Computed values

| Crystal | Space group | Method | Result |
|---|---|---|---|
| ZrRuCoSi2 | I-4m2 | PBE | ρλ figure of merit for c-axis transport 9.754 10⁻¹⁶ Ω m² |
| hexagonal TaSiC2 | P63mc | PBE | heat of formation 0.1 eV/atom |
| monoclinic Ta3VS10 | Pm | vdW-DF-C09 | effective mass of electrons 0.94 m_0 |
| tetragonal ordered MgSn0.5Si0.5N2 | I-4 | GW (G₀W₀@PBE) | theoretical Eg 3.4 eV |